Q: What does RPBE give for substitutional Ni on the Ru sublattice at the Σ7 (321)/[1̄11] STGB in CsCl-type RuAl (A = 1.00 nm² per solute) (remark: not checked against measurements)?
A: The segregation energy from a substitutional site in bulk RuAl (negative if bound) (most stable site) is -0.45 eV.

Q: What does harmonic transition-state theory on optB88-vdW//rev-vdW-DF2 give for the reaction Al(CH3CH(CH2)CH3)2* → Al(CH3CH(CH2)CH3)* + CH3CH(CH2)CH3* on Al/Cu-terminated η2-CuAl(001) (axes b < c < a) (remark: the same calculation in rev-vdW-DF2 missed its lab check on barriers)?
A: The log10 of the forward rate constant in s⁻¹ (200 °C) is 10.6, the log10 of the forward rate constant in s⁻¹ (300 °C) is 11.0, the log10 of the forward rate constant in s⁻¹ (400 °C) is 11.3 and the log10 of the backward rate constant in s⁻¹ (300 °C, per site at unit coverages) is 7.7.

Task: estimate the r²SCAN+rVV10 result for the band of the symmetric C-H stretch of CH3 bonded to N (6 modes per cell) at the reacting site after the step C-H* + Hf(NMe2)4 → C-Hf(NMe2)3* + HNMe2 on H-terminated diamond(111) (one H per surface C atom) (slab model with a cell area of 0.9 nm²) (remark: the product may have lower forms).
Answer: mean length of the stretching bonds 1.102 Å and Cartesian force constant between the bond's two atoms (along the bond) 27.0 eV/Å²

Q: What does binary-encounter-Bethe (BEB) theory on G0W0 levels//ωB97X-D3(BJ) give for gaseous WBr (name: tungsten monobromide) (remark: not checked against measurements)?
A: The total electron-impact ionization cross section at 70 eV is 11.5 Å², the total electron-impact ionization cross section at 100 eV is 10.7 Å², the total electron-impact ionization cross section at 200 eV is 7.99 Å², the total electron-impact ionization cross section at 500 eV is 4.50 Å² and the total electron-impact ionization cross section at 1000 eV is 2.68 Å².

Task: estimate the PBEsol result for Nb migration by the vacancy mechanism in rock-salt TaC (space group Fm-3m) (path: the lowest for long-range travel, on Ta's site, paired with a vacancy of Ta) (remark: not checked against measurements).
Answer: migration barrier 5.60 eV

Task: estimate the B2GP-PLYP-D3(BJ)//ωB97X-D3(BJ) result for the gas-phase dissociative ionization e⁻ + CH2NMe2 → NMe2⁺ (rearranged) + CH2 + 2 e⁻ (parent molecule: dimethylaminomethyl radical) (remark: not checked against measurements).
Answer: thermochemical threshold energy at 0 K 9.81 eV

Q: What does HISS give for a C vacancy near the interface of SiO₂ on the polar faces of 4H-SiC (model 3) (0.7 Å inside 4H-SiC from interface 2, where its C face (0001̄) meets SiO₂, site bonded to 4 Si) (remark: one site in one model; the defect moves or rebonds away from this site; includes a wider rearrangement of the stack; not converged with the cell's size; the same calculation in HSE06 missed its lab check)?
A: The transition level above valence band of 4H-SiC (+2/0) is 1.35 eV.

Task: estimate the ωB97M-V//r²SCAN+rVV10 result for the ligand transfer F* + Hhfac → hfac* + HF, which hands hfac to a top Zn atom (originally bonded to 4 F and 1 O) on surface-fluorinated wurtzite ZnO(101̄0), θ(F) = 11.9 nm⁻² (in-plane supercell area: 1.34 nm2) (remark: r2SCAN+rVV10 missed its lab check on barriers; a lower path may exist; the saddle may be that of another motion; the surface is metastable, as it has a lower form).
Answer: activation barrier (from the adsorbed state) 0.48 eV, transition-state energy (relative to the separated reactants) -0.45 eV and reverse barrier (from the adsorbed products) 0.21 eV

Q: What does HISS give for the Cl-for-O substitution in amorphous Ga-Zn oxide with 1 Ga to every 1 Zn (E_F = E_C, with ½Cl₂ and ½O₂ as reference states) (remark: a learned potential made the glass; not checked against measurements)?
A: The standard deviation over sites of the formation energy (charge +1) is 0.34 eV.

Task: estimate the G0W0@ωB97X-D3(BJ)//ωB97X-D3(BJ) result for gaseous PCl4 (name: phosphorus tetrachloride) (remark: not checked against measurements).
Answer: binding energy of occupied level 13 (counted from the highest, with levels of like energy grouped) 25.4 eV, binding energy of occupied level 14 (counted from the highest, with levels of like energy grouped) 26.4 eV and binding energy of occupied level 15 (counted from the highest, with levels of like energy grouped) 28.1 eV

Task: estimate the PBEsol result for sulfur-site carbon next to sulfur-site chlorine in 2H-MoS₂ (2H phase, experimental lattice constants, charge state 0, C_3v symmetry).
Answer: mean distance from C to 3 Mo neighbours (for the defect's C) 2.012 Å

Task: estimate the rev-vdW-DF2 result for an ordered monolayer of the amine C4H11N (R-NH2 → RNH2*, R = butyl) on bare Ir(111) (5.24 molecules per nm², 1 per cell).
Answer: number of gauche bonds in the tails 0 per cell, mean number of bonds to the surface 1 per molecule and bond length from the molecule's N to the surface's Ir 2.19 Å

Task: estimate the RPBE result for ScPtGa (space group Pnma) (remark: not checked against measurements).
Answer: squared Drude plasma energy (along a) 27.0 eV², squared Drude plasma energy (along b) 18.6 eV² and squared Drude plasma energy (along c) 11.9 eV²

Task: estimate the r²SCAN+rVV10 result for the reaction Ge2H5* + H* → GeH2* + GeH4(g) (elimination from an adsorbed fragment; the group's GeH3 leaves with the other site's H, and its Ge atom bonds to that site) at two bonded surface atoms (Ge-Ge2H5 and Ge-H) on otherwise H-terminated Si(110) (computational cell spanning 1.25 nm^2) (remark: not checked against measurements; the saddle may be that of another motion).
Answer: activation barrier 2.26 eV and reverse barrier (from the adsorbed products) 0.67 eV

Q: What does HSE06 on r²SCAN geometries give for an O atom (bonded to 3 In at 2.09 to 2.15 Å) in a-In-Ga-O (cation ratio In:Ga = 2:1) (undefected host, quenched structure no. 6) (remark: such values missed their lab check; a learned potential made the glass)?
A: The quadrupole coupling C_Q of ¹⁷O is 4.66 MHz.

Q: What does r2SCAN give for (Sr, Sn)-codoped w-GaN with Sr on 4.17% and Sn on 4.17% of cation sites (cell relaxed to zero stress, single Ga₄₄Sr₂Sn₂N₄₈ SQS, all units switched together via the layered hexagonal phase) (remark: not checked against measurements)?
A: The switching barrier is 461.0 meV per formula unit, the energy of the reversed state relative to the start, with the dopants left in place is 3.6 meV per formula unit and the spontaneous polarization (half the charge switched along c) is 129.1 μC/cm².

Q: What does optB86b-vdW on r²SCAN geometries give for vacancy-mediated migration of iron in ScAl (space group Pm3̄m) (Al-substitutional, in a pair with V_Al, rich limits at Δμ_i = 0 or zero vacancy formation energy, whichever is reached first, without other compounds) (remark: the same calculation in r2SCAN missed its lab check; the whole cell distorts, so it may depend on the cell's size; an upper bound; diffusion in real samples may be far faster)?
A: The activation energy of diffusion with equilibrium vacancies (Sc-rich) is 3.00 eV and the activation energy of diffusion with equilibrium vacancies (Al-rich) is 3.95 eV.

Q: What does r2SCAN give for gallium-site magnesium next to interstitial fluorine in GaN (charge 0, Cs symmetry, local vibrational mode: the 2nd highest of 6, mostly of atoms other than the defect's F and Mg) (remark: may lie within the host's longitudinal optical band)?
A: The share of the mode's kinetic energy (on an N 2.02 Å from the defect's Mg) is 0.59, the share of the mode's kinetic energy (on an N 1.99 Å from the defect's Mg) is 0.07, the share of the mode's kinetic energy (on an N 1.98 Å from the defect's Mg) is 0.06 and the share of the mode's kinetic energy (on an N 2.37 Å from the defect's Mg) is 0.02.

Task: estimate the HSE06 on r²SCAN geometries result for Agᵢ migration in VN (space group P6̄m2) (remark: not checked against measurements; a lower path may be missing; a hybrid on so coarse a k-mesh is unreliable in a metal).
Answer: migration barrier (in all three dimensions) 1.15 eV

Task: estimate the r2SCAN result for an O atom (bonded to 1 In, 1 Ga and 1 Zn; 3.55 Å from the defect) at an O vacancy (charge +2; the missing O was bonded to 1 In, 1 Ga and 2 Zn; nearest metals Ga at 2.5 Å, In at 2.6 Å, Zn at 2.6 Å, Zn at 3.4 Å and Ga at 3.5 Å) in amorphous indium gallium zinc oxide with an atomic ratio of In:Ga:Zn = 1:2:1 (remark: such values missed their lab check; a learned potential made the glass).
Answer: quadrupole coupling C_Q of ¹⁷O 5.28 MHz and field-gradient asymmetry η 0.51

Task: estimate the PBEsol on r²SCAN geometries result for vacancy-mediated migration of zinc in Ta₂N (space group P3̄1m) (substitutional on the Ta site, paired with V_Ta) (remark: not checked against measurements).
Answer: solute-vacancy binding energy (positive if they attract) 0.21 eV

Task: estimate the CCSD(T)//ωB97X-D3(BJ) result for the gas-phase ion-pair formation e⁻ + TaCl3(NMe2) → TaCl2(NMe2)⁺ + Cl⁻ + e⁻ (remark: not checked against measurements).
Answer: thermochemical threshold energy at 0 K 7.47 eV

Q: What does harmonic transition-state theory on RPBE//rev-vdW-DF2 give for the reaction Ni(tmeda)Cl2* → Ni(CH3N(CH3)CH2CHN(CH3)CH3)Cl2* + H* on Al/Ni-terminated NiAl(110) precovered with 11.0 H per nm² (1.64 nm² cell, tmeda: tetramethylethylenediamine) (remark: the surface itself rearranges; may be too fast, as any rise to the separated fragments isn't counted; may be bound too weakly, as this method favours another spin)?
A: The log10 of the forward rate constant in s⁻¹ (200 °C) is -17.6, the log10 of the forward rate constant in s⁻¹ (300 °C) is -12.3, the log10 of the forward rate constant in s⁻¹ (400 °C) is -8.6 and the log10 of the reaction probability per collision from the gas (300 °C, if the layer doesn't block it) is -28.7.

Task: estimate the r2SCAN result for H diffusion in bulk Al (remark: this method missed its lab check).
Answer: activation energy including any defect formation 0.21 eV

Task: estimate the RPBE ΔSCF on r²SCAN+rVV10 geometries result for a Br atom (bonded to Ti, and to 2 Rh of the surface; one of 2 alike) of intact adsorbed TiBr4 on clean Rh(111) surface (adsorbate coverage of 1.01 per nm²) (remark: not checked against measurements; partly dissociated, with a bond stretched by over 18%).
Answer: core-level Br 3d5/2 binding-energy shift (relative to Br bonded to Ti in gaseous TiBr4, after adding the adsorbate-free surface's work function) -1.86 eV

Q: What does r2SCAN give for an O vacancy with added H and OH near the interface of SiO2 on Si(001) (model 3) (1.8 Å into the a-SiO₂ from interface 1) (remark: one site in one model; its depth differs with its charge; this method missed its lab check)?
A: The Si-H bond length (charge state 0) is 1.488 Å, the harmonic Si-H stretch wavenumber (charge state 0) is 2187 cm-1, the anharmonic Si-H stretch wavenumber (charge state 0) is 2120 cm-1, the harmonic Si-D stretch wavenumber (charge state 0) is 1574 cm-1 and the anharmonic Si-D stretch wavenumber (charge state 0) is 1539 cm-1.

Task: estimate the RPBE result for CoAl (space group Pm3̄m) (under uniaxial compression along [111], all other stress components relaxed).
Answer: true compressive stress (at 0.8% compressive strain) 2.67 GPa, true compressive stress (at 2% compressive strain) 7.04 GPa, true compressive stress (at 4% compressive strain) 15.5 GPa, true compressive stress (at 6% compressive strain) 25.5 GPa, true compressive stress (at 8% compressive strain) 37.4 GPa and true compressive stress (at 10% compressive strain) 51.4 GPa

Q: What does PBEsol + non-self-consistent spin-orbit coupling on rescaled r²SCAN geometries give for a freestanding (112) thin film (t = 1.09 nm) of NbP (space group I4₁md) (10 atomic planes, asymmetric terminations, Nb-terminated upper surface with an ordered array of 3.4 Cl adatoms per nm², 300 K, current parallel to [111̄]) (remark: not checked against measurements; functionals differ widely on its moments)?
A: The ballistic conductance per width (Fermi level shifted by -0.2 eV) is 1.96 G₀/nm, the ballistic conductance per width (Fermi level shifted by -0.1 eV) is 2.24 G₀/nm, the ballistic conductance per width (Fermi level shifted by +0.1 eV) is 2.76 G₀/nm and the ballistic conductance per width (Fermi level shifted by +0.2 eV) is 2.62 G₀/nm.

Q: What does HSE06 on r²SCAN geometries give for a Ga atom (bonded to 4 O; 3.20 Å from the defect) at an O vacancy (charge +2; the missing O was bonded to 2 Ga and 1 Zn; nearest metals Zn at 2.6 Å, Zn at 3.0 Å, Ga at 3.1 Å, Ga at 3.2 Å and Ga at 3.6 Å) in a-Ga-Zn-O (cation ratio Ga:Zn = 2:1) (remark: such values missed their lab check; a learned potential made the glass)?
A: The quadrupole coupling C_Q of ⁷¹Ga is 15.5 MHz.

Q: What does RPBE//rev-vdW-DF2 give for the reaction Co(EtCp)2(g) + 5/3 (CH3)2NNH2(g) → Co(s) + 7 C2H4(g) + 10/3 HCN(g) (remark: this method missed its lab check, putting depositions too far uphill)?
A: The electronic reaction energy is 4.57 eV, the reaction free energy with each gas at 1 bar (200 °C) is -2.25 eV, the reaction free energy with each gas at 1 bar (300 °C) is -3.51 eV and the reaction free energy with each gas at 1 bar (400 °C) is -4.76 eV.

Q: What does transition-state theory on r²SCAN+rVV10 give for one He guest atom on free-standing monolayer 1H-MoS₂ in which one S of the top face is swapped for O (remark: not checked against measurements; rough, by a factor of ten or more; no tunnelling)?
A: The log10 of the rate of crossing the barrier through the sheet in s⁻¹ (per opening, from the gas at 1 bar, 25 °C) is -86.7, the log10 of the prefactor for crossing the barrier through the sheet in s⁻¹ (per opening, from the gas at 1 bar, 25 °C) is 5.6, the log10 of the rate of crossing the barrier through the sheet in s⁻¹ (per opening, from the gas at 1 bar, 400 °C) is -34.7 and the log10 of the prefactor for crossing the barrier through the sheet in s⁻¹ (per opening, from the gas at 1 bar, 400 °C) is 6.2.

Q: What does HSE06 on r²SCAN geometries give for an In atom (bonded to 6 O; 3.92 Å from the defect) at an O vacancy holding one H (charge +1; as H on metal; the missing O was bonded to 3 In; nearest metals In at 1.9 Å, In at 2.0 Å, In at 2.1 Å, Zn at 3.5 Å and In at 3.5 Å) in amorphous In-Zn oxide (In:Zn = 5:1) (remark: such values missed their lab check, which had only other elements; a learned potential made the glass)?
A: The quadrupole coupling C_Q of ¹¹⁵In is -226 MHz.